DFT results

According to Boltzmann equation in r²SCAN+rVV10, Rb3SeS2 (space group P-62m) has an average frequency-normalised phonon linewidth at room temperature (Boltzmann transport, r2SCAN) of 9.23 %.

According to Boltzmann equation in r²SCAN+rVV10, MgHg4Se5 (space group I-4, No. 82) (temperature: 300) has an average frequency-normalised phonon linewidth at room temperature (Boltzmann transport, r2SCAN) of 14.26 %.

According to Boltzmann equation in r²SCAN+rVV10, Ba2SnTe3 (space group C2/m) (temperature: 300) has an average frequency-normalised phonon linewidth at room temperature (Boltzmann transport, r2SCAN) of 21.78 %.

According to Boltzmann equation in r²SCAN+rVV10, ZrMoN2 (space group P6_3/mmc, No. 194) (temperature: 300, grain: 20) has an average frequency-normalised phonon linewidth at room temperature (Boltzmann transport, r2SCAN) of 0.62 % and a relative coherence contribution to the lattice thermal conductivity at room temperature (BTE, r2SCAN) of 0.52 %.

According to Boltzmann equation in r²SCAN, Cu2GaS3 (space group Cc, No. 9) has an average frequency-normalised phonon linewidth at room temperature (Boltzmann transport, r2SCAN) of 2.11 %.

According to Boltzmann equation in r²SCAN+rVV10, Hg2CdTe2S (space group Imm2, No. 44) (temperature: 300) has an average frequency-normalised phonon linewidth at room temperature (Boltzmann transport, r2SCAN) of 7.87 % and a relative coherence contribution to the lattice thermal conductivity at room temperature (BTE, r2SCAN) of 15.17 %.

According to Boltzmann equation in r²SCAN, Sm5Pt2Te2 (space group Cmcm, No. 63) (temperature: 300) has an average frequency-normalised phonon linewidth at room temperature (Boltzmann transport, r2SCAN) of 1.96 % and a relative coherence contribution to the lattice thermal conductivity at room temperature (BTE, r2SCAN) of 14.85 %.

According to Boltzmann equation in r²SCAN+rVV10, Cs2Te3 (space group Cmc2_1, No. 36) has an average frequency-normalised phonon linewidth at room temperature (Boltzmann transport, r2SCAN) of 3.91 %.

According to Boltzmann equation in r²SCAN, HgTl5Te2 (space group I4/mcm) (temperature: 300) has an average frequency-normalised phonon linewidth at room temperature (Boltzmann transport, r2SCAN) of 37.77 %.

At the Boltzmann equation in r²SCAN level, Ag2ZnSiO4 (space group Pc, No. 7) shows an average frequency-normalised phonon linewidth at room temperature (Boltzmann transport, r2SCAN) of 8.50 %.

According to Boltzmann equation in r²SCAN, Pd6Ag3Sn (space group C2/m, No. 12) (temperature: 300) has an average frequency-normalised phonon linewidth at room temperature (Boltzmann transport, r2SCAN) of 2.77 % and a relative coherence contribution to the lattice thermal conductivity at room temperature (BTE, r2SCAN) of 14.31 %.

At the Boltzmann equation in r²SCAN level, monoclinic Li2SnO3 (space group C2/c) shows an average frequency-normalised phonon linewidth at room temperature (Boltzmann transport, r2SCAN) of 13.27 %.

At the Boltzmann equation in r²SCAN+rVV10 level, Sc3SbTe3 (space group Pm-3m) (temperature: 300) shows an average frequency-normalised phonon linewidth at room temperature (Boltzmann transport, r2SCAN) of 1.24 % and a relative coherence contribution to the lattice thermal conductivity at room temperature (BTE, r2SCAN) of 2.68 %.

At the Boltzmann equation in r²SCAN+rVV10 level, Ca2BN (space group Pnma, No. 62) (temperature: 300, grain: 20) shows an average frequency-normalised phonon linewidth at room temperature (Boltzmann transport, r2SCAN) of 6.47 % and a relative coherence contribution to the lattice thermal conductivity at room temperature (BTE, r2SCAN) of 6.58 %.

At the Boltzmann equation in r²SCAN level, Sn5Te6 (space group C2/m, No. 12) (temperature: 300) shows an average frequency-normalised phonon linewidth at room temperature (Boltzmann transport, r2SCAN) of 3.90 %.

At the Boltzmann equation in r²SCAN+rVV10 level, Si8Te7Se (space group R3m, No. 160) shows an average frequency-normalised phonon linewidth at room temperature (Boltzmann transport, r2SCAN) of 2.07 %.

At the Boltzmann equation in r²SCAN level, BaAg2F4 (space group Pnma, No. 62) (temperature: 300, grain: 20) shows an average frequency-normalised phonon linewidth at room temperature (Boltzmann transport, r2SCAN) of 12.31 %.

According to Boltzmann equation in r²SCAN+rVV10, HgIn4Te3 (space group I-42m, No. 121) (temperature: 300) has an average frequency-normalised phonon linewidth at room temperature (Boltzmann transport, r2SCAN) of 6.83 % and a relative coherence contribution to the lattice thermal conductivity at room temperature (BTE, r2SCAN) of 26.81 %.

According to Boltzmann equation in r²SCAN+rVV10, K2ZrTe3 (space group P2_1/c, No. 14) has an average frequency-normalised phonon linewidth at room temperature (Boltzmann transport, r2SCAN) of 9.47 %.

According to Boltzmann equation in r²SCAN, Ca2Mn3O8 (space group C2/m) (temperature: 300) has an average frequency-normalised phonon linewidth at room temperature (Boltzmann transport, r2SCAN) of 0.90 % and a relative coherence contribution to the lattice thermal conductivity at room temperature (BTE, r2SCAN) of 2.00 %.

According to Boltzmann equation in r²SCAN+rVV10, Ca4ZnSe5 (space group R3m) has an average frequency-normalised phonon linewidth at room temperature (Boltzmann transport, r2SCAN) of 9.84 %.

According to Boltzmann equation in r²SCAN, Y2GaTe (space group R-3m, No. 166) (temperature: 300) has an average frequency-normalised phonon linewidth at room temperature (Boltzmann transport, r2SCAN) of 1.10 % and a relative coherence contribution to the lattice thermal conductivity at room temperature (BTE, r2SCAN) of 1.82 %.

At the Boltzmann equation in r²SCAN level, thallium tin triiodide (space group Cmcm, No. 63) shows an average frequency-normalised phonon linewidth at room temperature (Boltzmann transport, r2SCAN) of 24.70 %.

At the Boltzmann equation in r²SCAN+rVV10 level, Gd2Ni2Cl (space group P63/mmc) (temperature: 300) shows an average frequency-normalised phonon linewidth at room temperature (Boltzmann transport, r2SCAN) of 3.82 % and a relative coherence contribution to the lattice thermal conductivity at room temperature (BTE, r2SCAN) of 5.87 %.